Crystal & System & Theory & Remark & Segregation energy from substitutional solution in bulk molybdenum (negative when the solute is bound) [eV] \\
\hline
Ar at the Σ13 (510)[001] STGB in bcc Mo & solute at the Mo site with the most free volume, 1 atom per 0.76 nm² & DFT-r2SCAN & this method missed its lab check & -2.28 \\